{"compound": "the aqueous cleavage of the Sn-O bond of Sn(OH)3-OIn(OH)2(H2O) (a cluster model of an oxide of In, Ga, Zn or Sn, such as IGZO or ITO) by HF", "system": "3 further explicit waters, etchant at 1 mol/L, a path on which the metal first binds the new group", "method": "PBE0-D3(BJ)/SMD//B3LYP-D4", "remark": "this method missed its lab check; the change with temperature is unreliable; the metal has fewer neighbors than in many solids, so may react far more easily than its film; the metal may hold too few waters; ωB97M-V's barriers on metals are below measured ones; forms with a further bridge, which can be much lower, were left out", "log10 of the Eyring rate per bond in s⁻¹ (80 °C, 1 mol/L of etchant)": 5.7}
{"compound": "an O vacancy with added N near the interface of amorphous Al2O3 on ZnO(11-20)", "system": "0.5 Å into the amorphous Al2O3 from interface 1", "method": "HISS", "remark": "one site in one model; a metastable level in HSE06; the glass itself may hold the carrier; the defect moves or rebonds away from this site; includes a wider rearrangement of the stack; the same calculation in HSE06 missed its lab check", "transition level above valence band of ZnO (+4/+3) [eV]": 0.28}
{"compound": "a shorted capacitor of wurtzite Zn0.67Mg0.33O (0001) between Zr(0001) electrodes", "system": "8 cation planes thick, ordered alloy with zigzag chains of the rarer cation, hcp Zr strained to fit the film, single domain", "method": "LDA on r2SCAN+rVV10 geometries", "remark": "not checked against measurements; an interface reacted; carriers spilled into the film in r2SCAN+rVV10, so barriers and fields reflect a pinned band edge, not the interface", "out-of-plane electric field in the film (negative if it opposes the polarization) [MV/cm]": 4.0}
{"compound": "elementary step SiCl2SiCl3* → SiCl3* + SiCl2* over (Ni,Si)-terminated NiSi(010) indexed with b < a < c", "method": "optB88-vdW//rev-vdW-DF2", "remark": "the same calculation in rev-vdW-DF2 missed its lab check; the saddle has no imaginary mode on a rigid slab", "activation barrier from the adsorbed reactant [eV]": 0.39}